Within HSE06-D3(BJ)//r2SCAN+rVV10, the reaction O-GaMe2* + O → O-GaMe(CH2)* + OH (hydrogen abstraction by a radical; following O-H* + GaMe3 → O-GaMe2* + CH4; the grafted Ga is bonded to one O and one OH of the surface) on α-cristobalite SiO2(101) at a hydroxyl coverage of 4.9 nm⁻² (one OH per silanol Si) (simulation cell of area 1.63 nm²) is found to have a calculated gap of the thin slab with its surface states (before the step) of 6.05 eV, a highest occupied level of the slab (before the step, relative to vacuum) of -7.37 eV, a lowest unoccupied level of the slab (before the step, relative to vacuum) of -1.32 eV, a calculated gap of the thin slab with its surface states (at the transition state) of 2.87 eV, a calculated gap of the thin slab with its surface states (after the step, with any gaseous product gone) of 3.79 eV and a highest occupied level of the slab (after the step, with any gaseous product gone, relative to vacuum) of -7.01 eV.
The etch step (*N)3SiF + HF(g) + HF(g) → (*N)2SiF2 + *NH + HF(g) (HF breaking the Si-N back bond, with a second HF as the proton's relay) on F/NH-terminated a-Si3N4 (4.3 F/nm², 4.3 NH/nm²) (central Si with r(Si–F) = 1.58 Å and r(Si–N) = 1.73, 1.77, 1.80 Å before reaction, scissile bond 1.80 Å, A_cell = 1.16 nm²) was studied in HSE06-D3(BJ)//r2SCAN+rVV10 (remark: its edge-sharing tetrahedra may be unusually reactive; one patch of a glass that a learned potential made; one site of one small amorphous model; the surface is metastable, as it has a lower form), where its calculated gap of the thin slab with its surface states (after the step, with any gaseous product gone) equals 5.05 eV, its highest occupied level of the slab (after the step, with any gaseous product gone, relative to vacuum) equals -6.97 eV and its lowest unoccupied level of the slab (after the step, with any gaseous product gone, relative to vacuum) equals -1.92 eV.
The etch step (*Si)(*SiH)SiF2 + HF(g) + H2O(g) → (*Si)SiF3 + *SiH2 + H2O(g) (HF breaking the Si-Si chain bond, with H2O as the proton's relay; once the site has reacted with 1 HF) on Si(110):H (1 H per top Si) (in-plane cell area of 1.25 nm²) was studied in HSE06-D3(BJ)//r2SCAN+rVV10 (remark: its k-points omit Γ, so the gap may be too wide), where its calculated gap of the thin slab with its surface states (before the step) equals 2.49 eV, its highest occupied level of the slab (before the step, relative to vacuum) equals -5.75 eV, its lowest unoccupied level of the slab (before the step, relative to vacuum) equals -3.26 eV, its calculated gap of the thin slab with its surface states (at the transition state) equals 2.29 eV, its calculated gap of the thin slab with its surface states (after the step, with any gaseous product gone) equals 2.45 eV and its highest occupied level of the slab (after the step, with any gaseous product gone, relative to vacuum) equals -5.90 eV.